First-principles data

compound  space group  functional  calculated band gap [eV]
cesium niobium selenide (CsNbSe₃)  Cmc2₁  r²SCAN+rVV10  0.16
ScAlIrO6  P-31c  HSE06  1.74